## Ta2Nb2W5 (space group Immm, #71)
r²SCAN-L results
remark: doubtful: it includes the strain energy of another functional's geometry
ΔE_mix vs. I4/mmm Nb4W5 and I4/mmm Ta4W5: -0.376 meV atom⁻¹